DFT results

1. H (hydrogen) (Cmce, #64): rev-vdW-DF2 (remark: doubtful) lattice constant a 4.727 Å, lattice constant b 4.436 Å, lattice constant c 4.520 Å
2. CsRbMnH6 (F-43m): PBE volume 19 Å³/atom
3. BrGaS, sheet, +1% biaxial strain in its plane: PBEsol+SOC calculated band gap 1.5 eV
4. SnZnO2 (tin zinc oxide) (P3m1, #156): SevenNet-0 (machine-learned potential) formation energy -1.2 eV/atom
5. AuSbV2O7 (C2), +3% biaxial strain in the (001) plane: PBEsol lattice constant a 7.571 Å, lattice constant b 8.985 Å, lattice constant c 5.142 Å, density 5.205 g/cm³, mean distance to the nearest neighbour 1.767 Å, shortest distance from Au to its first shell of neighbours 2.014 Å
6. Ru2PtNi intermetallic (P4/mmm, #123): PBEsol bulk modulus 301 GPa
7. CuAu-I ordered InGaAs2 (P-4m2): HSE06 calculated smallest direct gap 0.673 eV [measured: Ga0.5In0.5As (alloy, F-43m): band gap 0.72 eV (polycrystal, 300 K, direct, n = 5e16 to 2.5e18 cm-3, photoconductivity)]
8. Ti3GaN4 (titanium gallium nitride) (Pm-3m, #221), on the lattice of ScTi3N4: PBE mean distance to the nearest neighbour 2.155 Å, mean distance from the Ga site to its 6 nearest neighbours 2.155 Å